Calculated properties

According to DFT (r2SCAN), the Zr-Cr-Pt compound Zr2CrPt9 [P4/mmm] has a magnetic moment of 0.28 Bohr magnetons per atom. According to DFT (r2SCAN), TiCu2Zn4 [Cmmm] has a magnetic moment of 0.00 Bohr magnetons per atom.